[MS-PBEl] Pt4Se6TeS (Cm) (remark: doubtful: it includes the strain energy of another functional's geometry): formation energy = -0.3 eV per atom
[LDA] At2Br (C2), 2D form, 2 layers thick: electron affinity = 5.5 eV
[HSE06] (110)-oriented FePtCu surface (Imm2), film 8.6 angstroms in thickness (remark: doubtful): work function = 4.8 eV
[HISS] HfTa2NbC4 (R3m), (11-20) surface, 7.9 Å film: calculated band gap = 0.0 eV
[LDA] stibnite Sb2S3 (Pnma), Se substituting for S (2-fold site), 1 in 24 (remark: doubtful: it includes the strain energy of another functional's geometry): substitution energy = 0.4 eV
[PET-OMAD-S (machine-learned potential)] Ca2VIr3 (P63/mmc): formation energy = -0.4 eV per atom
[HSE06] Sc3BC3, film with its surfaces parallel to the (110) planes, ~12 Å thick, indexed on the ordered crystal's axes, outermost Sc replaced by Zr: work function = 3.4 eV
[DD-r2SCANH] wurtz-stannite Cu2ZnSiS4, I at the S position (site 1 of 3), dopant: I, 3.12% (remark: doubtful): calculated widest gap near the Fermi level = 1.371 eV; vs measured: undoped Cu2ZnSiS4 (orthorhombic, wurtzite-derived, Pmn21): band gap 3.25 eV
[LDA] GeI2 (R-3m), 2D form, 3 layers thick: electron affinity = 4.1 eV
[r2SCAN] Cu2CdGeS3Te (Cm), Pd at the Cu position, 1 of 8 replaced: substitution energy = 0.7 eV
[LDA] (001)-oriented SrGeSe3 surface (C2/m), film 14.1 angstroms in thickness: electron affinity = 3.7 eV
[rVV10] MnS2 (Pm), neutral interstitial S, simulation box of 24 atoms: largest shift of a host atom = 1.230 Å
[r2SCAN+SOC] Rh3In4 (R-3m): formation energy = -0.5 eV per atom
[PBEsol] (100)-oriented WRh3 surface (I4/mmm), film 3.8 angstroms in thickness: surface energy = 2.9 J/m²
[PBEsol] Cu2SiSe4 (I-42m): volume = 21 Å³ per atom
[r2SCAN] Y2VIr3 (R-3m), neutral Y-on-Ir antisite, 24-atom cell: mean outward shift of the defect site's first shell of neighbours = 0.084 Å, largest shift of a host atom = 0.145 Å
[HSE06] K3HfTa2O9 (P-3m1), neutral C in an interstitial position, simulation box of 45 atoms (remark: doubtful: the average over energy may be far from the value at the Fermi level itself, and can even change the other way): density of states within about 0.4 eV of the Fermi level = 0.061 states/eV per atom
[mBEEF] Ba2Zn2AsSbF2 (P4mm), neutral Sb monovacancy, 32-atom supercell, elemental reference states (remark: doubtful: it includes the strain energy of another functional's geometry): formation energy = 2.0 eV
[rev-vdW-DF2] Hf3Ta2S5Se5 (P3m1), neutral Cu in an interstitial position, simulation box of 45 atoms: density of states within about 0.4 eV of the Fermi level = 0.367 states/eV per atom
[optB86b-vdW] MgInSnBi, (110) film, about 7 Å thick (on the ordered crystal's own axes), with Pb for the outermost In: work function = 4.0 eV
[PBEsol] RuCoCu, film with its surfaces parallel to the (10-10) planes, thickness ≈ 9 Å, Pt substituted for the outermost Cu: density of states within about 0.2 eV of the Fermi level = 1.266 states/eV per atom, spin polarisation near the Fermi level = -1.56 %, largest spin moment on one atom = 1.708 μB
[B1WC] Pt2AgSe3 (P-3m1) (remark: doubtful): calculated band gap = 0.8 eV
[r2SCAN+SOC] (001)-oriented Ti3MoIr surface (Cmcm), film 6.6 angstroms in thickness: density of states within about 0.2 eV of the Fermi level = 0.894 states/eV per atom
[r2SCAN] La2ScGe2 (P4/mbm): volume = 26 Å³ per atom
[vdW-DF2] Ba2V5O9 (P4/mmm), S at the O position (site 4 of 4), 1 of 18 replaced (remark: doubtful: it includes the strain energy of another functional's geometry): substitution energy = 4.6 eV
[mBEEF] ordered ZrS1.5Te0.5 (C2/m): calculated widest gap near the Fermi level = 0.203 eV, calculated gap between filled and empty levels = 0.203 eV
[r2SCAN] SrCaGa4O8 (Imm2), neutral interstitial Ca, simulation box of 28 atoms: calculated widest gap near the Fermi level = 3.454 eV, calculated gap between filled and empty levels = 3.454 eV
[HSE06] (100)-oriented Al2MoO6 surface (P42/mnm), film 4.5 angstroms in thickness: electron affinity = 5.3 eV
[LDA] GaB2P2Sb (P3m1) (remark: doubtful: the gap is so narrow that the bands may be inverted): hole mass (harmonic mean over directions) = 0.232 m_e
[PBEsol+D3(BJ)] Li9Sb2As (Immm): electron effective mass = 0.39 electron masses
[PBEsol] NaCuCd4In2S8 (Amm2): density = 4.411 g/cm³, mean distance to the nearest neighbour = 2.437 Å, lattice constant a = 8.218 Å, lattice constant b = 8.187 Å, lattice constant c = 11.44 Å, mean distance from Na to its 4 nearest neighbours = 2.611 Å
[HSE06] NbRu3Ni2Al4 (Amm2), (010) surface, 4.2 Å film: work function = 4.8 eV